First-principles data

According to HISS, a Ge vacancy (VGe) in Ge (net spin 1 μB at charge -3 and 0 μB at charge -4) (remark: such values missed their lab check) has an E_abs for electron photoemission to the conduction band from q = -4 (vertical) of 0.21 eV, a vertical PL energy, valence band hole captured by the defect at q = -4 of 0.85 eV and an optical ionization energy (vertical) for hole detrapping from charge -3 of 1.06 eV.
According to r²SCAN+SOC + Boltzmann transport, ScRuSi in No. 62 (remark: the same calculation in r2SCAN missed its lab check; the mean free path is too short for Boltzmann transport to be reliable) has a phonon-limited electrical resistivity along a at 673 K of 340 uOhm cm, a b-axis phonon-limited resistivity at 673 K of 101 uOhm cm, a ρ_c(673 K), phonon-limited of 182 uOhm cm and a directionally averaged electron-phonon resistivity at 673 K of 164 uOhm cm.
At the DFT (r2SCAN) level, an O atom (bonded to 4 In; 2.78 Å from the defect) at interstitial H (charge +1; as a hydroxyl; nearest metals In at 2.4 Å, In at 2.6 Å, In at 2.8 Å, In at 2.9 Å and In at 3.4 Å) in a-In–Ga–Zn–O with cation ratio In:Ga:Zn = 3:1:2 (remark: not checked against measurements; a learned potential made the glass; without the cell's charged background, about 0.2 eV higher per unit of positive charge; with the core hole its sign may differ) shows an initial-state chemical shift of the O 1s binding energy from its mean in the defect-free film of -0.25 eV and an initial-state oxygen 1s core-electron binding energy minus that of the same atom without the defect of -0.32 eV.
According to r²SCAN+rVV10, the reaction Si-C + NH3 → Si-NH2 + H-C of one molecule with one Si-C bond in hydrogenated amorphous SiCN with 21 atomic percent hydrogen (simulated as Si₄₆N₃₂C₂₆H₂₈) (at one 1.9 Å bond picked as typical, with the attacked Si bonded to 2 N and 2 C, and the leaving C to 2 H and 2 Si at angles of 107°, 110° and 112° to the bond) (remark: the glass is a bond-switching model; this glass's gap and easiest reactions may be those of defects; the highest of 2 saddles; a higher saddle may lie on the way) has a ΔE_ZPE at the TS (vs. free gas + empty glass) of 0.11 eV.
According to PBE0-D3(BJ) on r²SCAN+rVV10 geometries, the reaction Si-C + H2 → Si-H + H-C of one molecule with one Si-C bond in hydrogenated amorphous silicon-carbon alloy (a-SiC:H) with 42 at.% H (model composition Si₄₀C₄₄H₆₀) (at one 1.89 Å bond picked as typical, with the attacked Si bonded to 4 C, and the leaving C to 2 H and 2 Si at angles of 105°, 107° and 115° to the bond) (remark: the same calculation in r2SCAN+rVV10 missed its lab check on reaction energies; the glass is a bond-switching model) has an energy change on reaction, starting from the free gas and the gas-free glass (negative when favoured) of 0.42 eV.
According to RPBE on rescaled r²SCAN geometries, an isolated 0.19 nm thick (0001) slab of Pd₂Si in No. 189 (1 atomic layer, both faces Pd/Si-terminated and cut 1.75 Å above the next Pd/Si layer) has a g(E_F), electronic density of states per atom at the Fermi level of 0.630 states/(eV atom).
According to LDA on r²SCAN+rVV10 geometries, a Pca2_1 Hf₀.₅Zr₀.₅O₂ (100) slab in vacuum (2 cation layers) (polar axis c, Hf and Zr in alternate planes, with 2 × (O replaced by 2 F) on each face per 26 Å² cell) (remark: not checked against measurements) has a surface energy σ (mean of both faces, relative to the crystal and free HF and H2O at 0 K) of -1.16 J/m^2, an energy with respect to the bulk monoclinic (P21/c) phase and isolated HF and H₂O molecules at 0 K of -875.6 meV per cation, a parent-crystal ΔE vs. bulk monoclinic (P21/c) of 43.3 meV per cation and an E_vac(P+ face) − E_vac(P− face) of 0.06 eV.
According to LC-ωPBE-D3(BJ)/SMD//B3LYP-D4, H₃PO₄-mediated Si–O bond scission in the SiO₂ model cluster SiF₃-OSi(OH)₂F in water (3 further explicit waters, etchant at 1 mol/L, associative path) (remark: this method missed its lab check; the change with temperature is unreliable) has a log10 of the reaction rate per bond in 1/s from the Eyring equation at 80 °C with 1 M etchant of 5.8 and a log10 of the reaction rate per bond in 1/s from the Eyring equation at 160 °C with 1 M etchant of 4.9.
According to PBE0-D3(BJ)//ωB97X-D3(BJ), the gas-phase dissociative electron attachment e⁻ + Se2 → Se⁻ + Se (parent molecule: diselenium) (remark: not checked against measurements) has a reaction threshold energy from thermochemistry at 0 K of 1.52 eV.
At the hybrid DFT (HSE06) level, a Si dangling bond (backed by two O and one Si) with B in place of the Si near the interface of SiO2 on Si0.75Ge0.25(110) strained to Si (1.4 Å into the amorphous SiO2 from interface 1) (remark: one site in one model; shallow levels aren't counted) shows a stable charge state for E_F from E_V to E_C in Si₀.₇₅Ge₀.₂₅ of 0.00 e.
At the r²SCAN+rVV10 level, the reaction SiMe(NMe2)3 → C7H20N3Si* + H* (by C-H scission; SiMe(NMe2)3 = tris(dimethylamino)(methyl)silane) on bare W(110) (1.13 nm² cell) (remark: this method missed its lab check on barriers; a lower path may exist) shows a transition-state energy relative to the adsorbed state of 0.46 eV and an energy of the transition state with respect to the separated reactants of -1.53 eV.
According to rev-vdW-DF2, the loss of one O atom from adsorbed MoOBr₂ to the Mo(321) surface, leaving MoBr₂* and O* (remark: this method missed its lab check; a pose with a barely broken bond is lower; further bonds break past the saddle) has an activation barrier relative to the adsorbed reactant of 0.24 eV.
According to r²SCAN-D4/SMD//B3LYP-D4, the wet-etch step in which aqueous HF₂⁻ breaks the Ge-Sn bond of the GeSn cluster model GeH₂(OH)-SnH₃ (3 further explicit waters, etchant at 1 mol/L, direct path with no adduct) (remark: this method missed its lab check; no saddle was found, so a constrained structure stands in for it) has a TS1 Gibbs energy minus the sum of the isolated reactant Gibbs energies (Ge-F formation, Ge-Sn scission, T = 25 °C) of 95.5 kJ/mol.
At the ωB97M-V//PBE0-D3(BJ) level, the gas-phase reaction Zr(NMe2)3(OEt) → ZrH(NMe2)3 + MeCHO (remark: not checked against measurements) shows a molar enthalpy of reaction, Δ_rH_m, at 298 K of 227.0 kJ/mol, a ΔG_r at 298 K and 1 bar of 182 kJ/mol, a ΔG_r at 500 K and 1 bar of 148 kJ/mol and a ΔG_r at 700 K and 1 bar of 113 kJ/mol.
At the DFT (r2SCAN) level, an H atom (neighbours In at 1.97 Å (which has 5 O), In at 1.98 Å (5 O); nearest O at 2.56 and 2.79 Å) at an O vacancy holding one H (charge +1; as H on metal; the missing O was bonded to 4 In; nearest metals In at 2.1 Å, In at 2.1 Å, In at 2.4 Å, In at 2.5 Å and In at 3.6 Å) in amorphous In-Zn oxide (In:Zn = 1:1) (remark: such values missed their lab check, which had only other elements; a learned potential made the glass) shows a ²H quadrupolar coupling constant (C_Q) of 0.047 MHz and a quadrupolar asymmetry parameter η_Q of 0.23.
At the r²SCAN+rVV10 on rescaled rev-vdW-DF2 geometries level, a single Ge-for-Cu substitution in the uppermost atomic plane of Cu(111) (remark: the same calculation in rev-vdW-DF2 missed its lab check on pure metals) shows a substitution energy of Ge for Cu relative to bulk Ge and bulk Cu of -0.78 eV and a segregation energy E_seg with respect to the same type of site at a depth of 4.1 Å (negative if this site is favoured) of -0.77 eV.
At the r²SCAN+rVV10 level, an isolated AlN(101̄0) slab of 2 cation planes built from the P6_3mc wurtzite phase (bare) (remark: not checked against measurements; it may have no barrier to the lower form; only metastable; the k-mesh can miss a band edge) shows an E_vac − E_CBM(bulk) averaged over both faces of 1.30 eV.
According to rev-vdW-DF2, the reaction Ni(tmeda)Cl2* + Si* → Ni(tmeda)Cl* + SiCl* on Ni/Si-terminated NiSi(111) (tmeda: tetramethylethylenediamine) (remark: this method missed its lab check; the surface itself rearranges; a much lower path may exist; only an estimate, as no saddle converged; further bonds break past the saddle) has an E_a relative to separately adsorbed reactants of 1.48 eV.
According to PBE0-D3(BJ), the gas-phase reaction Si(nPr)(OMe)3 + NH3 → Si(nPr)(NH2)(OMe)2 + MeOH has an imaginary frequency of the transition state (absolute value) of 949 cm-1, a r‡(N···H), breaking of 1.209 Å, a r‡(Si···O), breaking of 2.116 Å, an O-H distance of the forming bond at the TS of 1.257 Å and a Si-N distance of the forming bond at the TS of 1.853 Å.
According to r²SCAN+rVV10, wurtzite-type ZnO with beryllium substituted on 25% of the cation sites ((0001) film at 0% biaxial strain, one quasi-random Zn36Be12O48 cell, single domain) (remark: not checked against measurements) has a C11 of 245 GPa, a C12 of 134 GPa, a C13 of 116 GPa, a C33 of 252 GPa and a C44 of 51 GPa.
According to DFT (r2SCAN), MoSi₂ in No. 139 (C11b structure, in tension along [111], other stresses relaxed) (remark: past the first instability in r2SCAN) has a smallest silicon–silicon separation at maximum stress between atoms that were neighbours at zero strain of 2.58 Å, a longest Si–Si bond length at peak stress (bonds as defined in the unstrained crystal) of 3.09 Å, a d_min(Mo–Si) at peak stress (neighbor pairs of the unstrained lattice) of 2.57 Å and a maximum Mo–Si bond length at peak stress (bonds as defined in the unstrained crystal) of 3.03 Å.
According to DFT (r2SCAN), polar orthorhombic (Pca21) HfO2 ((101) film at +1% biaxial strain, uniform polarization reversal through the tetragonal structure) (remark: not checked against measurements) has a transition-state energy for polarization switching, relative to the initial polar state of 78.2 meV per formula unit and a ½ΔP on switching, c-axis component of 49.7 μC cm⁻².
According to r²SCAN-D4//ωB97X-D3(BJ), the gas-phase ion-pair formation e⁻ + Zr(NMe2)(OH)3 → Zr(NMe2)(OH)2⁺ + OH⁻ + e⁻ (remark: not checked against measurements) has a reaction threshold energy from thermochemistry at 0 K of 9.44 eV.
According to HSE06-D3(BJ)//r²SCAN+rVV10, the reaction Ru(chd)(CO)2* + H2 → Ru(chd)(CO)(H2)* + CO (with the co-reactant's H-H bond parted) on amorphous SiO2 with 4.1 OH per nm², carrying the product of Ru(chd)(CO)3 → Ru(chd)(CO)2* + CO (1.45 nm² cell) (remark: not checked against measurements; one patch of a glass that a learned potential made; the precursor's own reaction is doubtful; the slab has a lower form) has a ΔE_rxn (separated reactants → adsorbed products) of 1.10 eV, an energy of the separated products relative to the separated reactants of 1.23 eV and an E_des of the gaseous product of 0.13 eV.